First-principles data

According to r²SCAN, Hf3CO in R3m has a bulk modulus of 194 GPa.

At the PBEsol level, Hf9C6As4 in P-3m1 shows a shear modulus of 106 GPa and a Young's modulus of 268 GPa.

At the r²SCAN+rVV10 level, Tm16SbTe26 in C2 shows a density of 7.12 g/cm³, an energy above competing phases of 19 meV/atom and a states at Fermi level of 0.19 per eV per atom.

According to r²SCAN, CoRhGa2 in P4/mmm has a volume of 12.6 Å³/atom.

According to r²SCAN, Ca4TiSn3O12 in P-1 has a shear modulus of 94 GPa and a Young's modulus of 239 GPa.

At the r²SCAN level, Ca10O(PO4)6 in P-6 shows a volume of 12.9 Å³/atom.

According to r²SCAN, NaTi3C2O2 in R-3m has a density of 4.48 g/cm³, an energy above competing phases of -14 meV/atom, a cohesive energy of 6.41 eV/atom and a states at Fermi level of 0.14 per eV per atom.

At the r²SCAN level, Bi2(SO3)(SO4)2 in Cc shows a shear modulus of 25 GPa and a Young's modulus of 61 GPa.

In the lab, FeAsO4 (monoclinic, P21/c) shows a density of 4.32 g/cm³ (single crystal, specific gravity). According to r²SCAN+U, FeAsO4 in P3121 has a density of 3.66 g/cm³ and an energy above competing phases of 27 meV/atom.

According to r²SCAN, U2AlC in P63/mmc has an energy of formation of -0.07 eV/atom.

According to r²SCAN, K2Sn2W3O12 in I213 has a calculated band gap of 3.79 eV.

At the PBE0 level, GdY2Sc3O6(O2)3 in Cm shows a volume of 11.8 Å³/atom.

At the the study of a defect (r²SCAN, against HSE06's band edges) level, the oxygen vacancy (VO) in ThTi2O6 in P-31m shows a mid-gap formation energy of an O vacancy at the oxygen-poor limit of -0.91 eV.

At the r²SCAN+U level, a (10-12)-oriented surface of CuIrO2 in P63/mmc shows a surface energy of 1.20 J/m2.

At the r²SCAN+rVV10 level, NaCl-type YTe shows a shear modulus of 27 GPa and a Young's modulus of 71 GPa.

According to r²SCAN+rVV10, CsLi14TaSb4S20 in P21 has a shear modulus of 11 GPa and a Young's modulus of 29 GPa.

According to HSE06, TlGaSiSe4 in I222 has a calculated band gap of 2.89 eV.

According to r²SCAN, Ba2YF7 in C2/c has an energy of formation of -4.30 eV/atom.

According to r²SCAN+rVV10, (CO2)(SO2F2) in P42cm has a bulk modulus of 10 GPa.

According to HSE06, KH2S3 in P1 has a calculated band gap of 3.11 eV.

According to r²SCAN+rVV10, a (001)-oriented surface of RbAl3Sb2Te2 in I-4m2 has a semilocal ionisation energy of 2.02 eV and a semilocal electron affinity of 0.51 eV.

According to the study of adsorption in HSE06+D4 (starting from r²SCAN's structures), a (011)-oriented surface of Ba4Ag2O in P21/m has an adsorption energy of H by HSE06+D4 of -0.67 eV, an adsorption energy of CO by HSE06+D4 of -0.82 eV and an adsorption energy of H less that of CO by HSE06+D4 of 0.15 eV.

According to HSE06+D3, Cu2SiSe2S in Cmc21 has a net moment of 0.00 μB/atom.

According to r²SCAN+U, HgMnTe3O12 in R-3 has a bulk modulus of 123 GPa.

At the r²SCAN level, SrZr3N4 in C2/m shows a shear modulus of 138 GPa and a Young's modulus of 333 GPa.

According to r²SCAN, a (001)-oriented surface of Ta3Co2Sb2 in I4/mmm (slab: large) has an adsorption energy of F by r2SCAN of 0.73 eV.

At the r²SCAN+rVV10 level, a (01-1)-oriented surface of Sr4Mg2WTeO12 in P-1 shows a surface energy of 1.56 J/m2.

Measurements on GeTe (R3m) find an optical gap of 0.5 eV. At the r²SCAN level, alpha-GeTe in R3m shows a calculated band gap of 0.58 eV.

At the HSE06 level, InAlSe3 in Cc shows a calculated band gap of 2.52 eV.

At the DD-r²SCANH with spin-orbit coupling level, BiGaF8 in C2/m shows a calculated band gap of 8.19 eV.

According to a search for surface states (r²SCAN), Cu2BeSiSe2S2 in P1 (remark: may differ on a face or cut of like energy; a learned potential puts a cut that couldn't be used 0.09 J/m² lower) has a calculated semilocal surface band gap of 0.13 eV.

At the r²SCAN+rVV10 level, K2AgAl13Te20 in P1 shows a density of 4.37 g/cm³ and a cohesive energy of 3.47 eV/atom.